Relaxed structures from a DFT study of S on C's site next to vanadium (V, which isn't a vacancy) on Si's site in SiC (P63mc); 4H polytype

They can include metastable forms, forms that only their symmetry keeps from distorting, and reference structures, such as a clean host or a free molecule. Many lattices were held, and may come from another functional. Learned potentials proposed many of the starting structures, and made any amorphous part.

A supercell with the defect (47 C, 1 S, 47 Si and 1 V atoms, net moment 3 μB), relaxed in r2SCAN:
96
Lattice="9.2337 5.3311 0 -9.2337 5.3311 0 0 5.3311 10.0772" pbc="T T T"
S -1.54 2.671 1.719
C 1.577 2.667 1.878
C -6.149 5.328 1.882
C 3.075 5.329 1.884
C 6.142 5.302 1.888
C -3.097 5.367 1.888
C 0.018 5.365 1.889
C -4.613 7.998 1.889
C -1.538 8.004 1.891
C 1.537 7.995 1.891
C 4.58 8 1.882
C 0.019 10.63 1.885
Si -4.62 4.445 2.522
Si 1.547 4.444 2.521
Si 4.599 4.423 2.519
Si -6.125 7.099 2.515
Si -3.08 7.14 2.531
Si 0.005 7.14 2.531
Si 3.052 7.1 2.518
Si -1.535 9.766 2.534
Si 1.563 9.752 2.52
Si 0.193 1.669 2.567
Si -1.539 4.661 2.576
Si 5.969 7.005 2.571
C 1.546 4.439 4.409
C -1.534 4.459 4.419
C -6.152 7.101 4.405
C -3.07 7.115 4.432
C -0.003 7.116 4.433
C 3.08 7.101 4.408
C 6.146 7.105 4.412
C -4.616 9.769 4.412
C -1.535 9.771 4.432
C 1.547 9.769 4.412
C 4.618 9.771 4.409
C 0.018 12.434 4.412
Si -3.092 5.336 5.048
Si 0.022 5.337 5.047
Si 3.083 5.329 5.044
Si -7.677 8.002 5.047
Si -4.623 7.993 5.037
Si 1.549 7.994 5.041
Si 4.605 8.002 5.047
Si 7.699 7.999 5.023
Si -3.079 10.657 5.044
Si 0.009 10.655 5.047
Si 3.08 10.661 5.043
Si -1.54 8.001 5.097
C 0.021 5.319 6.91
C -4.64 7.986 6.905
C 1.563 7.988 6.909
C 4.617 7.998 6.92
C -6.151 10.661 6.928
C -3.08 10.689 6.906
C 0.009 10.679 6.912
C 3.08 10.661 6.926
C 6.146 10.651 6.912
C -1.536 13.329 6.907
C 1.542 13.327 6.921
C -1.547 8.005 7.023
Si -3.159 8.932 7.544
Si -1.53 6.149 7.56
Si 1.542 6.222 7.558
Si -6.164 8.886 7.562
Si 0.072 8.917 7.56
Si 3.088 8.888 7.564
Si 6.154 8.878 7.556
Si -4.62 11.562 7.561
Si -1.535 11.552 7.551
Si 1.548 11.559 7.561
Si 4.619 11.552 7.557
Si 0.006 14.209 7.558
C -1.525 6.001 9.385
C 1.545 6.219 9.448
C 6.152 8.854 9.448
C -3.298 9.016 9.373
C 0.201 8.991 9.384
C -1.534 11.553 9.447
V -1.573 8.021 9.508
C -6.191 8.885 9.452
C 3.118 8.891 9.454
C -4.631 11.584 9.451
C 1.566 11.575 9.452
C 4.624 11.551 9.45
C 0.015 14.182 9.451
Si 1.567 8.006 10.047
Si 0.009 15.967 10.049
Si -4.646 8.009 10.054
Si 4.625 8.002 10.068
Si 6.16 10.632 10.053
Si -6.15 10.661 10.06
Si -3.101 10.689 10.056
Si 0.03 10.683 10.054
Si 3.088 10.66 10.063
Si -1.531 13.326 10.065
Si 1.538 13.323 10.069

A supercell with the defect (47 C, 1 S, 47 Si and 1 V atoms, net moment 3 μB), relaxed in HSE06:
96
Lattice="9.2337 5.3311 0 -9.2337 5.3311 0 0 5.3311 10.0772" pbc="T T T"
S -1.536 2.668 1.729
C 1.579 2.667 1.878
C -6.149 5.327 1.882
C 3.076 5.328 1.884
C 6.143 5.3 1.888
C -3.096 5.366 1.888
C 0.02 5.365 1.889
C -4.611 7.997 1.89
C -1.537 8.003 1.891
C 1.538 7.994 1.891
C 4.581 8 1.88
C 0.02 10.628 1.885
Si -4.62 4.445 2.522
Si 1.548 4.443 2.521
Si 4.599 4.422 2.52
Si -6.125 7.099 2.515
Si -3.079 7.14 2.531
Si 0.006 7.139 2.533
Si 3.052 7.099 2.518
Si -1.534 9.766 2.534
Si 1.563 9.751 2.52
Si 0.196 1.668 2.567
Si -1.538 4.663 2.577
Si 5.967 7.003 2.571
C 1.546 4.439 4.409
C -1.535 4.459 4.421
C -6.153 7.1 4.404
C -3.07 7.115 4.431
C -0.003 7.116 4.434
C 3.081 7.101 4.407
C 6.146 7.105 4.412
C -4.617 9.769 4.412
C -1.535 9.77 4.432
C 1.547 9.769 4.412
C 4.618 9.771 4.409
C 0.018 12.434 4.412
Si -3.092 5.336 5.048
Si 0.022 5.337 5.048
Si 3.082 5.329 5.045
Si -7.677 8.001 5.048
Si -4.624 7.992 5.036
Si 1.549 7.993 5.041
Si 4.605 8.002 5.048
Si 7.699 7.999 5.024
Si -3.079 10.657 5.043
Si 0.009 10.655 5.048
Si 3.08 10.66 5.044
Si -1.54 8.001 5.101
C 0.021 5.32 6.911
C -4.642 7.986 6.903
C 1.563 7.988 6.909
C 4.617 7.999 6.921
C -6.151 10.661 6.928
C -3.08 10.69 6.905
C 0.009 10.68 6.911
C 3.08 10.661 6.926
C 6.145 10.651 6.911
C -1.536 13.33 6.908
C 1.541 13.328 6.921
C -1.547 8.006 7.023
Si -3.161 8.933 7.543
Si -1.531 6.148 7.564
Si 1.541 6.222 7.559
Si -6.164 8.886 7.563
Si 0.073 8.919 7.563
Si 3.087 8.888 7.566
Si 6.154 8.879 7.557
Si -4.621 11.561 7.562
Si -1.535 11.552 7.551
Si 1.547 11.559 7.562
Si 4.619 11.552 7.557
Si 0.006 14.21 7.56
C -1.528 5.988 9.384
C 1.544 6.219 9.448
C 6.15 8.85 9.45
C -3.312 9.024 9.365
C 0.211 9 9.382
C -1.534 11.553 9.447
V -1.577 8.025 9.509
C -6.194 8.886 9.453
C 3.121 8.89 9.455
C -4.634 11.586 9.452
C 1.568 11.579 9.453
C 4.623 11.551 9.45
C 0.017 14.18 9.452
Si -4.647 8.01 10.049
Si 1.566 8.009 10.043
Si 6.16 10.629 10.049
Si 0.006 15.967 10.045
Si 4.625 8.001 10.068
Si -6.151 10.661 10.058
Si -3.103 10.689 10.052
Si 0.033 10.684 10.05
Si 3.087 10.66 10.06
Si -1.531 13.326 10.063
Si 1.538 13.324 10.068

A supercell with the defect (47 C, 1 S, 47 Si and 1 V atoms, net moment 3 μB), relaxed in PBEsol:
96
Lattice="9.2337 5.3311 0 -9.2337 5.3311 0 0 5.3311 10.0772" pbc="T T T"
S -1.544 2.674 1.675
C 1.576 2.671 1.878
C -6.152 5.329 1.883
C 3.074 5.331 1.884
C 6.143 5.301 1.887
C -3.1 5.368 1.889
C 0.02 5.366 1.888
C -4.615 7.999 1.89
C -1.54 8.004 1.892
C 1.535 7.997 1.892
C 4.578 8.003 1.883
C 0.014 10.63 1.885
Si -4.621 4.446 2.52
Si 1.547 4.445 2.519
Si 4.598 4.426 2.52
Si -6.128 7.098 2.517
Si -3.08 7.14 2.534
Si 0.002 7.139 2.532
Si 3.052 7.099 2.52
Si -1.536 9.766 2.533
Si 1.562 9.756 2.52
Si 0.189 1.672 2.567
Si -1.538 4.661 2.573
Si 5.97 7.005 2.569
C 1.547 4.439 4.407
C -1.534 4.454 4.418
C -6.152 7.101 4.406
C -3.068 7.114 4.434
C -0.003 7.116 4.434
C 3.082 7.1 4.408
C 6.151 7.107 4.411
C -4.615 9.769 4.412
C -1.534 9.769 4.433
C 1.547 9.769 4.412
C 4.618 9.771 4.408
C 0.017 12.435 4.413
Si -3.092 5.334 5.045
Si 0.022 5.335 5.042
Si 3.083 5.329 5.044
Si -7.677 8.002 5.046
Si -4.623 7.993 5.037
Si 1.55 7.994 5.039
Si 4.606 8.003 5.046
Si 7.7 7.999 5.024
Si -3.079 10.657 5.041
Si 0.009 10.655 5.045
Si 3.08 10.661 5.042
Si -1.539 8 5.098
C 0.021 5.319 6.91
C -4.64 7.985 6.908
C 1.562 7.987 6.91
C 4.617 7.998 6.92
C 6.145 10.65 6.912
C -6.152 10.66 6.929
C -3.079 10.689 6.907
C 0.008 10.679 6.913
C 3.08 10.661 6.926
C -1.536 13.328 6.909
C 1.541 13.327 6.922
C -1.547 8.004 7.029
Si -3.158 8.931 7.543
Si -1.53 6.149 7.552
Si 1.541 6.222 7.56
Si -6.164 8.885 7.563
Si 0.071 8.917 7.553
Si 3.087 8.887 7.562
Si 6.154 8.878 7.556
Si -4.621 11.562 7.561
Si -1.536 11.554 7.554
Si 1.547 11.559 7.561
Si 4.618 11.552 7.559
Si 0.005 14.208 7.557
C -1.523 6.025 9.389
C 6.154 8.86 9.448
C -3.268 9.001 9.385
C 0.179 8.977 9.391
C -1.535 11.555 9.449
C 0.013 14.188 9.449
C 1.547 6.218 9.451
V -1.564 8.014 9.472
C -6.184 8.883 9.452
C 3.113 8.891 9.452
C -4.628 11.58 9.451
C 1.562 11.571 9.452
C 4.623 11.551 9.453
Si -4.644 8.004 10.062
Si 1.571 8.001 10.054
Si 4.624 8.003 10.07
Si 6.155 10.635 10.061
Si -6.147 10.659 10.064
Si -3.095 10.691 10.064
Si 0.024 10.685 10.062
Si 3.085 10.659 10.066
Si -1.531 13.33 10.069
Si 1.537 13.324 10.072
Si 0.015 15.967 10.057

A supercell with the defect (47 C, 1 S, 47 Si and 1 V atoms, net moment 3 μB), relaxed in RPBE:
96
Lattice="9.2337 5.3311 0 -9.2337 5.3311 0 0 5.3311 10.0772" pbc="T T T"
S -1.543 2.673 1.7
C 1.576 2.67 1.878
C -6.152 5.329 1.882
C 3.074 5.331 1.884
C 6.143 5.3 1.887
C -3.1 5.368 1.889
C 0.02 5.366 1.888
C -4.614 7.999 1.89
C -1.54 8.004 1.891
C 1.536 7.997 1.891
C 4.578 8.003 1.882
C 0.015 10.629 1.885
Si -4.621 4.446 2.521
Si 1.547 4.445 2.52
Si 4.598 4.425 2.52
Si -6.127 7.098 2.516
Si -3.08 7.14 2.533
Si 0.003 7.139 2.532
Si 3.052 7.099 2.52
Si -1.536 9.766 2.533
Si 1.562 9.755 2.52
Si 0.192 1.67 2.569
Si -1.538 4.665 2.576
Si 5.967 7.003 2.571
C 1.547 4.439 4.407
C -1.534 4.456 4.42
C -6.152 7.101 4.405
C -3.069 7.114 4.433
C -0.003 7.116 4.433
C 3.082 7.1 4.408
C 6.15 7.106 4.413
C -4.616 9.769 4.412
C -1.535 9.77 4.432
C 1.547 9.77 4.412
C 4.618 9.771 4.408
C 0.017 12.435 4.414
Si -3.092 5.335 5.045
Si 0.022 5.336 5.043
Si 3.083 5.329 5.044
Si -7.677 8.002 5.046
Si -4.623 7.993 5.036
Si 1.55 7.994 5.038
Si 4.606 8.003 5.046
Si 7.699 7.999 5.024
Si -3.079 10.657 5.041
Si 0.009 10.655 5.045
Si 3.08 10.661 5.042
Si -1.539 8.001 5.096
C 0.022 5.319 6.909
C -4.641 7.985 6.906
C 1.563 7.987 6.909
C 4.617 7.998 6.92
C -6.152 10.66 6.929
C -3.079 10.69 6.906
C 0.008 10.68 6.912
C 3.08 10.661 6.926
C 6.145 10.65 6.912
C -1.536 13.328 6.909
C 1.541 13.327 6.922
C -1.547 8.005 7.024
Si -3.159 8.932 7.541
Si -1.53 6.149 7.552
Si 1.541 6.222 7.56
Si -6.164 8.885 7.563
Si 0.072 8.917 7.553
Si 3.087 8.887 7.563
Si 6.154 8.878 7.556
Si -4.621 11.562 7.561
Si -1.536 11.553 7.553
Si 1.547 11.559 7.561
Si 4.619 11.552 7.558
Si 0.005 14.208 7.558
C -1.524 6.014 9.387
C 6.153 8.858 9.448
C -3.28 9.007 9.381
C 0.189 8.983 9.388
C -1.534 11.554 9.449
C 0.014 14.186 9.45
C 1.546 6.218 9.45
V -1.565 8.015 9.487
C -6.187 8.884 9.452
C 3.115 8.891 9.452
C -4.629 11.582 9.451
C 1.564 11.573 9.451
C 4.624 11.551 9.452
Si -4.646 8.005 10.06
Si 1.571 8.002 10.052
Si 4.625 8.003 10.07
Si 6.156 10.633 10.059
Si -6.147 10.659 10.062
Si -3.097 10.691 10.062
Si 0.026 10.685 10.06
Si 3.086 10.659 10.065
Si -1.531 13.328 10.068
Si 1.537 13.324 10.071
Si 0.014 15.966 10.055
